First-principles data

(0 1 0)-oriented monoclinic AlGa₂AsSe₃ surface (space group #8), 7.7 Å film by r2SCAN (remark: doubtful: the cells may differ in a second way, such as a distortion that only some of them made, so their differences needn't come from the stated change) => surface energy γ 0.4 J/m²
Pd6CuGa5 (space group P2/m), (001) surface, 6.1 Å film by HSE12s (remark: doubtful: it includes the strain energy of another functional's geometry) => surface energy γ 1.1 J/m²
(1 0 0)-oriented tetragonal VFr₂OF₅ surface (space group #107), 12.7 Å film by HISS+SOC (remark: doubtful: it includes the strain energy of another functional's geometry) => surface energy γ 0.1 J/m²
Pb4SnS5 (space group C2/m), (010) surface, 6.2 Å film by r2SCAN => surface energy γ 0.6 J/m²
(10-11)-oriented rhombohedral Co₂Sb₃ surface (space group #167), 7.9 Å film by HSE06 (remark: doubtful: it includes the strain energy of another functional's geometry) => surface energy γ 1.3 J/m²
(1 1 0)-oriented cubic KRbCl₂ surface (space group #225), 10.8 Å film by PBEsol => surface energy γ 0.2 J/m²
SnGeSSe (space group Pmmn), (100) surface, 4.0 Å film by LDA (remark: doubtful: it includes the strain energy of another functional's geometry) => surface energy γ 0.4 J/m²
(0 0 1)-oriented tetragonal VNbB surface (space group #139), 13.0 Å film by PBEsol => surface energy γ 3.3 J/m²
RbKAu2 (space group Amm2), (010) surface, 4.7 Å film by r2SCAN => surface energy γ 0.3 J/m²
(0 1 0)-oriented orthorhombic AlZnZr₂ surface (space group #38), 6.7 Å film by BEEF-vdW (remark: doubtful: it includes the strain energy of another functional's geometry) => surface energy γ 1.7 J/m²
CaNiPN (space group P4/nmm), (100) surface, 10.9 Å film by HSEsol (remark: doubtful: it includes the strain energy of another functional's geometry) => surface energy γ 1.4 J/m²
(10-10)-oriented hexagonal PtHf₆P₂ surface (space group #189), 6.3 Å film by MS-B86bl (remark: doubtful: it includes the strain energy of another functional's geometry) => surface energy γ 1.7 J/m²
(0 1 0)-oriented monoclinic GaCoZr₂ surface (space group #11), 7.5 Å film by PBEsol => surface energy γ 2.0 J/m²
Sc2SiTe (space group R-3m), (10-10) surface, 6.8 Å film by r2SCAN => surface energy γ 1.0 J/m²
(0 0 1)-oriented orthorhombic Al₂AuCa surface (space group #63), 7.0 Å film by PBEsol => surface energy γ 1.4 J/m²
(11-20)-oriented hexagonal CoIr surface (space group #187), 7.9 Å film by HISS (remark: doubtful: it includes the strain energy of another functional's geometry) => surface energy γ 1.2 J/m²
(1 0 0)-oriented tetragonal CuAuNi₂ surface (space group #119), 7.3 Å film by EAM (force field) => surface energy γ 1.5 J/m²
Hf3PtCu2Zn3 (space group P-62m), (10-10) surface, 5.9 Å film by r2SCAN+SOC (remark: doubtful: it includes the strain energy of another functional's geometry) => surface energy γ 2.3 J/m²
(1 0 0)-oriented tetragonal Pt₄Mo surface (space group #87), 9.3 Å film by r2SCAN => surface energy γ 2.6 J/m²
(10-10)-oriented trigonal Ag₂RhMg₃ surface (space group #164), 11.8 Å film by MACE-MPA-0 (machine-learned potential) => surface energy γ 1.1 J/m²
(1 0 0)-oriented tetragonal WTa₄ surface (space group #87), 3.6 Å film by GAM => surface energy γ 3.6 J/m²
(0 1 0)-oriented monoclinic TaMoTiC₃ surface (space group #12), 4.6 Å film by r2SCAN => surface energy γ 3.5 J/m²
(11-20)-oriented trigonal VZnInF₆ surface (space group #149), 5.3 Å film by PBEsol => surface energy γ 0.3 J/m²
(0 0 1)-oriented monoclinic WTl₂Cl₄Br₂ surface (space group #12), 11.4 Å film by HSEsol (remark: doubtful: it includes the strain energy of another functional's geometry) => surface energy γ 0.0 J/m²
(0 1 0)-oriented orthorhombic Ru₂Si surface (space group #62), 6.0 Å film by BEEF-vdW (remark: doubtful: it includes the strain energy of another functional's geometry) => surface energy γ 2.3 J/m²
(11-20)-oriented trigonal KRb₂At₃ surface (space group #164), 5.2 Å film by rev-vdW-DF2 (remark: doubtful: it includes the strain energy of another functional's geometry) => surface energy γ 0.2 J/m²
(1 1 0)-oriented tetragonal PdPt₄Fe surface (space group #123), 7.7 Å film by vdW-DF2 (remark: doubtful: it includes the strain energy of another functional's geometry) => surface energy γ 1.4 J/m²
(1 1 0)-oriented tetragonal Zn₄TiZr₅ surface (space group #123), 6.9 Å film by PBEsol => surface energy γ 1.8 J/m²
(0 1 0)-oriented monoclinic ReFeCa₂O₆ surface (space group #14), 8.3 Å film by vdW-DF2 (remark: doubtful: it includes the strain energy of another functional's geometry) => surface energy γ 1.1 J/m²
(1 1 0)-oriented tetragonal Zn₅Ni₄Ir surface (space group #123), 8.3 Å film by r2SCAN (remark: doubtful: it includes the strain energy of another functional's geometry) => surface energy γ 1.7 J/m²
Zr3Ti2Ag (space group P4/mmm), (110) surface, 10.8 Å film by r2SCAN+SOC => surface energy γ 1.7 J/m²
(0 0 1)-oriented monoclinic GaKSe₂ surface (space group #15), 5.4 Å film by r2SCAN => surface energy γ 0.3 J/m²